DFT results

* Cd$_{3}$HgTe$_{4}$(010) surface (Cm), 4.6-Å-thick slab: PBEsol electron affinity 3.41 eV